Calculated properties

crystal; case; method; remark; height above the adsorbate-free surface's top heavy atom [Å]
bare Ru(0001) surface; "C atom (bonded to 3 F and C; C-F 1.35 Å, C-C 1.52 Å) of intact adsorbed hexafluoroacetylacetone (enol), at a coverage of 0.99/nm²"; r2SCAN+rVV10; -; 3.1
clean C54 TiSi2(001) surface; "Cl atom (in Cl4Ta; bonded to Ta, and to Ti of the surface; Cl-Ta 2.43 Å, Cl-surface Ti 2.43 Å; one of 2 alike) of reacted TaCl5 (split into Cl4Ta (on Si and Ti) and Cl (on Ti)), at a coverage of 0.64/nm²"; r2SCAN+rVV10; "the thin slab distorts; the surface is metastable, as it has a lower form; other products may be lower"; 2.4
Si(100)-(2×1) with two Cl atoms per dimer, one at each end; "Cl atom (bonded to Si of the surface; Cl-surface Si 2.07 Å) of reacted Cl2 (split into 2 × Cl (on Si)), at a coverage of 0.85/nm²"; r2SCAN+rVV10; other products may be lower; -0.5
amorphous Al2O3 surface at a coverage of 7.2 F atoms per nm²; Xe atom (no bond to the surface) of reacted XeF2 (split into Xe (with no bond to the surface) and 2 × F (on Al)), at a coverage of 0.90/nm²; r2SCAN+rVV10; "one small patch, and a learned potential made the glass; the surface is metastable, as it has a lower form; other products may be lower"; 0.9
OH-terminated amorphous SiO2 (4.1 OH nm⁻²); "Cl atom (bonded to Ta; Cl-Ta 2.26 Å) of intact adsorbed TaCl5, at a coverage of 0.69/nm²"; r2SCAN+rVV10; "one small patch, and a learned potential made the glass; the surface is metastable, as it has a lower form"; 4.4
hydroxylated monoclinic HfO2(-111), with 2.3 terminal OH and 2.3 bridging OH per nm²; "Cl atom (in Cl3MoO; bonded to Mo, and to Hf of the surface; Cl-Mo 2.47 Å, Cl-surface Hf 2.70 Å; one of 2 alike) of the adsorbed product of the step O-H* + MoOCl4 → O-MoOCl3* + HCl, coverage 0.76 per nm²"; r2SCAN+rVV10; the product may have lower forms; 0.5
clean (110) surface of NiAl; "O atom (bonded to C and Si, and to Al of the surface; O-C 1.44 Å, O-Si 1.95 Å, O-surface Al 1.85 Å; one of 2 alike) of intact adsorbed Si(OEt)4, at a coverage of 1.08/nm²"; r2SCAN+rVV10; partly dissociated, with a bond stretched by over 18%; 1.9
bare Mo(110) surface; "O atom (in C10H14CuO4; bonded to C, and to 2 Mo of the surface; O-C 1.45 Å, O-surface Mo 2.10 to 2.18 Å) of the adsorbed product of the step Cu(acac)2 → Cu(acac)* + acac*, at a coverage of 0.89/nm²"; r2SCAN+rVV10; the product may have lower forms; 1.7